Crystal	Space group	Case	Method	Result
ordered GaTe0.25Se0.75	P3m1, #156	+2.25% [1-100]/[0001] shear strain	PBE+D3(BJ)	hole conductivity effective mass (directional harmonic mean) 0.150 m₀; E_strain 0.410 meV atom⁻¹; shearing stress 0.227 GPa
ordered MoSe1.5Te0.5	P3m1, #156	-	PBE+D3(BJ)	lattice parameter along the a axis 3.331 Å; cell parameter along the c axis 12.96 Å; crystallographic density Dx 7.416 g cm⁻³; avg. NN distance rNN 2.562 Å; minimum distance from Mo to its nearest neighbors 2.528 Å; longest center-to-vertex distance in the Mo coordination polyhedron 2.703 Å
intermetallic Co2NiCu	Imm2, #44	+1.2% [100]/[010] shear strain	MACE-MPA-0 (machine-learned potential)	E_strain 0.321 meV atom⁻¹; shearing stress 0.766 GPa
SnHf5N8	R-3m	-	PBE	lattice parameter along the a axis 6.455 Å; cell parameter along the c axis 15.60 Å; crystallographic density Dx 9.944 g cm⁻³; avg. NN distance rNN 2.115 Å; minimum distance from Hf to its nearest neighbors 2.064 Å; longest center-to-vertex distance in the Hf coordination polyhedron 2.206 Å